Computed values

1. TiZrCN (R3m), Hf substituting for Zr, 1 in 7: rev-vdW-DF2 density of states within about 0.4 eV of the Fermi energy 0.303 states/eV per atom
2. Hf3Zr4ON6 (P-1), close pair: r2SCAN density of states within about 0.4 eV of the Fermi energy 0.322 states/eV per atom, E(pair) − E(isolated defects) 0.191 eV
3. Hg3Pd7Ba2O14 (C2/m, no. 12), neutral oxygen vacancy (site 5 of 5), cell size N_atoms = 26: PBE density of states within about 0.4 eV of the Fermi energy 0.262 states/eV per atom
4. SnSiGe2 (P-4m2, no. 115): PBEsol density of states within about 0.4 eV of the Fermi energy 0.058 states/eV per atom, arithmetic mean of the Voigt and Reuss shear moduli 40.79 GPa, Hill Young's modulus E_H 101.2 GPa, enthalpy of mixing ΔH_mix from the F-43m end members SiGe and SnGe 40.66 meV per atom, VRH Poisson's ratio 0.240, longitudinal wave velocity of the polycrystalline aggregate 4.932 km s⁻¹
5. Cu5In3O4 (P2, no. 3): r2SCAN (remark: doubtful) density of states within about 0.4 eV of the Fermi energy 0.167 states/eV per atom
6. PbCSi6 (R3m, no. 160): GFN1-xTB (tight binding) density of states within about 0.4 eV of the Fermi energy 0.400 states/eV per atom
7. Nb6AlSiC4 (P-6m2), neutral Nb vacancy (site 1 of 3), 48-atom cell: PBE density of states within about 0.4 eV of the Fermi energy 0.386 states/eV per atom
8. Mo3TaS8 (P-6m2, no. 187): LDA density of states within about 0.4 eV of the Fermi energy 0.186 states/eV per atom
9. Si2CGe (P3m1, no. 156), neutral silicon vacancy (site 2 of 4), cell size N_atoms = 32: optB88-vdW density of states within about 0.4 eV of the Fermi energy 0.159 states/eV per atom
10. Hf (Fm-3m, no. 225), neutral interstitial hydrogen atom, cell size N_atoms = 27: LDA density of states within about 0.4 eV of the Fermi energy 1.354 states/eV per atom
11. Al2Rh (P4/mmm, no. 123): LDA density of states within about 0.4 eV of the Fermi energy 0.381 states/eV per atom
12. MoTi3Si4 (Pmmm, no. 47), neutral molybdenum on the titanium site (site 3 of 3), biaxial ε_∥ = -1.5%, (010) plane in the ordered lattice's basis, cell size 32 atoms: r2SCAN density of states within about 0.4 eV of the Fermi energy 0.563 states/eV per atom
13. W2Nb2S5Se3 (P3m1, no. 156): PBE+D3(BJ) (remark: doubtful) density of states within about 0.4 eV of the Fermi energy 0.373 states/eV per atom
14. Ti2CN (R-3m, no. 166), phosphorus substituting for nitrogen, 25% P doping: AM05 density of states within about 0.4 eV of the Fermi energy 0.337 states/eV per atom
15. ReMoNb2S8 (Pmm2, no. 25), neutral niobium vacancy (site 2 of 2), cell size N_atoms = 24: LDA density of states within about 0.4 eV of the Fermi energy 0.574 states/eV per atom
16. TiHfB2 (P21/m, no. 11), neutral interstitial oxygen atom, cell size N_atoms = 32: PBE density of states within about 0.4 eV of the Fermi energy 0.473 states/eV per atom
17. MoW2Si6 (Fmmm, no. 69), neutral silicon vacancy (next to 1 Mo, 5 Si and 4 W), cell size N_atoms = 27: PBEsol density of states within about 0.4 eV of the Fermi energy 0.348 states/eV per atom
18. Zn4Se3S (Pm-3m): r2SCAN density of states within about 0.4 eV of the Fermi energy 0.279 states/eV per atom, maximum phonon frequency at Γ (simulation cell) 187.2 cm^-1
19. V2H (I41/amd, no. 141), neutral interstitial nitrogen atom, cell size N_atoms = 24: AM05 density of states within about 0.4 eV of the Fermi energy 0.540 states/eV per atom
20. SnIn4Au4Sb3 (Amm2, no. 38): SCAN density of states within about 0.4 eV of the Fermi energy 0.357 states/eV per atom
21. Sn2Cu3Ag3 (Pm, no. 6), nickel substituting for silver (site 2 of 3), 16.7% Ni doping: PBE+rVV10L density of states within about 0.4 eV of the Fermi energy 0.286 states/eV per atom
22. MoTe2 (P21/m), neutral C interstitial, 24-atom cell: vdW-DF-C09 density of states within about 0.4 eV of the Fermi energy 0.346 states/eV per atom
23. SnGe6Pb (P3m1, no. 156), bismuth substituting for germanium (site 4 of 6), sublattice concentration 1/24: LDA density of states within about 0.4 eV of the Fermi energy 0.188 states/eV per atom
24. Ti3Zr2N5 (R-3m, no. 166), bismuth substituting for zirconium, sublattice concentration 1/8: r2SCAN density of states within about 0.4 eV of the Fermi energy 0.380 states/eV per atom